{"formula": "Zr4NbN4 (100) surface", "sg": "No. 87", "case": "thickness t = 3.5 Å", "xc": "r²SCAN", "mean distance to the nearest neighbour [Å]": 2.118, "distance between the film's outermost nuclei [Å]": 2.921, "shortest distance between two atoms [Å]": 2.095}
{"formula": "VCuAl", "sg": "No. 129", "xc": "HSE", "remark": "doubtful: it includes the strain energy of another functional's geometry", "energy of formation [eV per atom]": -0.25}
{"formula": "TiVCSi", "sg": "Pmm2", "case": "neutral V-on-Ti antisite (12-fold site), 32-atom cell, from the pure elements", "xc": "HSE", "remark": "doubtful: it includes the strain energy of another functional's geometry", "defect formation energy [eV]": 0.29}
{"formula": "LaNi4B", "sg": "No. 191", "case": "C_B, 1 in every 6 substituted", "xc": "PET-OMAD-S (machine-learned potential)", "substitution energy [eV]": 0.92}